Calculations on SrCaNi2Zn (Imm2) with r²SCAN yield a DOS near E_F (about ±0.2 eV) of 0.525 states/eV per atom.